| compound | space group | system | functional | result |
|---|---|---|---|---|
| BaAuO2 | P63/mmc | - | DFT-r2SCAN | density of states within about 0.2 eV of the Fermi level 1.554 states/eV per atom |
| LaRh2SiAs | I4mm | - | BLYP | density of states within about 0.2 eV of the Fermi level 0.648 states/eV per atom |
| Heusler FeCo2Ge | - | -1.2% uniaxial strain along [110] | LAK | density of states within about 0.2 eV of the Fermi level 0.145 states/eV per atom; spin polarisation near the Fermi level 99.61 %; largest spin moment on one atom 3.128 μB |
| SrAgP | P-6m2 | - | mBEEF | density of states within about 0.2 eV of the Fermi level 0.101 states/eV per atom |